Computed values

rock-salt HgSe (Fm-3m) was studied in HSE03, where its density of states within about 0.4 eV of the Fermi level equals 0.429 states/eV per atom and its highest zone-centre vibration of the computed cell equals 152.8 cm⁻¹.
Nb3Sn2S5Se5 (P3m1) was studied in rVV10, where its density of states within about 0.4 eV of the Fermi level equals 0.441 states/eV per atom, its shear modulus (Hill average) equals 24.16 GPa, its Young's modulus (Hill average) equals 60.69 GPa, its elastic constant C11 equals 123.7 GPa, its elastic constant C12 equals 31.59 GPa and its elastic constant C13 equals 15.83 GPa.
Within LDA, La6Al2CO (Fm-3m) is found to have a density of states within about 0.4 eV of the Fermi level of 0.607 states/eV per atom, a shear modulus (Hill average) of 42.26 GPa, a Young's modulus (Hill average) of 106.0 GPa, a highest zone-centre vibration of the computed cell of 405.1 cm⁻¹, a Poisson's ratio (Hill average) of 0.254 and a longitudinal speed of sound in a polycrystal of 4.614 km/s.
Within PBEsol, Cd2GeSn3Se6 (C2/m) is found to have a density of states within about 0.4 eV of the Fermi level of 0.179 states/eV per atom and a highest zone-centre vibration of the computed cell of 152.0 cm⁻¹.